DFT results

We ran r2SCAN with semicore states on a Zn atom (bonded to 4 O at 1.93 to 1.98 Å) in a-InGaZnO (In:Ga:Zn = 5:1:6) (sample 7, generated by quenching, no defect introduced) (remark: such values missed their lab check; a learned potential made the glass) and found that its quadrupole coupling C_Q of ⁶⁷Zn is 17.6 MHz.